At the DFT-PBEsol level, AlZrTaO6 (P42nm) shows a theoretical band-gap energy of 2.8 eV. According to hybrid DFT (HSE06), a (010) film of Ti2GaGe3 (about 11 Å thick (on the ordered crystal's own axes), with Zr for the outermost Ti) has a theoretical band-gap energy of 0.0 eV. According to hybrid DFT (HSE06), the (1 0 0) surface of rubidium platinum telluride Rb₂PtTe₂ (#71) (10.0 Å slab) has a theoretical band-gap energy of 0.0 eV. At the HSE06@PBE level, LuYCl₅F (#107) shows a theoretical band-gap energy of 5.5 eV. According to optB88-vdW, the Ca-Zn-Ga compound CaZn₃Ga (#42) has a theoretical band-gap energy of 0.0 eV. At the PBEsol+DMFT level, a (100)-oriented film of Co-Pd-Ni compound Co₂Pd₂Ni₅ (~10 Å thick, indexed on the ordered crystal's axes, outermost Co replaced by Mn) shows a theoretical band-gap energy of 0.0 eV. According to HSE06+D3(BJ), CuS₂C₂O₆F₆ (#2) has a theoretical band-gap energy of 3.9 eV. According to hybrid DFT (HSE06), the (10-11) surface of Ir2Rh (P-3m1) (11.0 Å film) has a theoretical band-gap energy of 0.0 eV.